First-principles data

Zr3Mn3Ge2Si (space group P-62m, #189), (10-10) slab, film thickness 17.0 Å by PBEsol -> electronic density of states near the Fermi level (within about 0.2 eV) 0.900 states/eV per atom, spin polarization near the Fermi level -21.91 %, maximum site-projected spin moment 2.770 μB
YPdAl5 (space group P4/mmm, #123) by HSE06 -> electronic density of states near the Fermi level (within about 0.4 eV) 0.255 states/eV per atom
ScS (space group P6_3/mmc, #194), (11-20) slab, film thickness 9.0 Å by PBEsol -> electronic density of states near the Fermi level (within about 0.4 eV) 0.625 states/eV per atom
Au3CuIn (space group P21/c) by r2SCAN -> electronic density of states near the Fermi level (within about 0.4 eV) 0.268 states/eV per atom
Ag4SiO4 (space group P4_2/n, #86), (001) slab, film thickness 9.3 Å by vdW-DF3-opt2 (remark: doubtful: it includes the strain energy of another functional's geometry) -> surface energy σ 0.8 J m-2
AlB2-type HfB2, (11-20) slab, film thickness 9.4 Å by LDA -> calculated energy band gap 0.0 eV; vs measured: bulk HfB2 (P6/mmm): band gap = 0 eV (a metal, no gap)
Sc2RuIr (space group Fm-3m, #225), (110) slab, film thickness 4.5 Å by r2SCAN -> electronic density of states near the Fermi level (within about 0.2 eV) 1.040 states/eV per atom
BaPd2GeAs (space group I4/mmm, #139), (100) slab, film thickness 4.4 Å by PBEsol -> surface energy σ 1.1 J m-2
TiSi2 (space group P3_212, #153), substitutional Ni impurity at the Si site, sublattice concentration 1/18 by PBEsol -> energy of substitution 1.6 eV
LaY4Al2 (space group R-3m, #166) by HISS -> electronic density of states near the Fermi level (within about 0.2 eV) 0.645 states/eV per atom
Ti2NiAu (space group P4mm) by PBEsol -> enthalpy of formation -0.4 eV atom⁻¹
ordered HfS1.25Te0.75 (space group Pm, #6), neutral Hf interstitial, 24-site supercell by HSE06+D3(BJ) -> calculated energy gap between occupied and unoccupied states 0.000 eV
Co2PtNi2 (space group C2/m) by EAM (force field) -> lowest Γ-point phonon frequency excluding acoustic modes (imaginary reported as negative) 133.6 cm⁻¹
ScZr4Co5 (space group P4/mmm) by HSE06 -> electronic density of states near the Fermi level (within about 0.2 eV) 0.344 states/eV per atom, spin polarization near the Fermi level 53.30 %, maximum site-projected spin moment 1.717 μB
palmierite-type Ba3Nb2O8 (space group R-3m, #166), substitutional Si impurity at the O site (2-fold site), sublattice concentration 1/32 by r2SCAN -> total spin magnetic moment of the cell 2 μB
BaPb3Ca4Te8 (space group I4/mmm, #139) by PET-OMat-S (machine-learned potential) -> V/N 35 A^3/atom
Li4CuCl5 (space group R3m, #160), neutral Cl-site vacancy (site 4 of 5), 40-site supercell by LDA -> total spin magnetic moment of the cell 1 μB, maximum site-projected spin moment 0.026 μB
PdBiTe (space group P213), (001) surface, 13.3 Å film by r2SCAN -> WF 4.5 eV
Ta2VO6 (space group P-31m, #162), neutral H interstitial, 27-site supercell by r2SCAN -> total spin magnetic moment of the cell 8 μB, maximum site-projected spin moment 2.570 μB
TaW6 (space group R-3, #148), (10-10) slab, film thickness 6.8 Å by HSE06 -> WF 4.6 eV
YHBrI (space group P-3m1, #164), atomically thin sheet, layer count 3 by HSE06+D3 -> energy of cleavage 0.2 J m-2
AuSn2Sb (space group R-3m, #166), (10-10) slab, film thickness 7.3 Å by HSE06 (remark: doubtful: it includes the strain energy of another functional's geometry) -> surface energy σ 0.3 J m-2
ZrNi4In (space group F-43m, #216), substitutional Pd impurity at the Ni site, sublattice concentration 1/16 by r2SCAN -> cell length a 6.901 Å, ⟨d⟩ from the doped site to its 6 NNs 2.515 Å, ΔV_atom/V_atom 1.753 %
geikielite (MgTiO3) (space group R-3, #148) by mBEEF -> calculated maximum bandgap in the neighbourhood of the Fermi energy 4.090 eV, calculated energy gap between occupied and unoccupied states 4.090 eV; vs measured: band gap = 3.7 eV (geikielite)